Pb2CdO3 in I4/mmm
functional: SevenNet-l3i5 (machine-learned potential)
volume per atom: 17.6 Å³/atom

WAs2 in C2/m, +2.4% biaxial strain in the (100) plane
functional: PET-MAD-S 1.6 (machine-learned potential)
total energy per atom referenced to zero strain: 14.16 meV/atom
average in-plane normal stress (+ tensile, − compressive): 5.530 GPa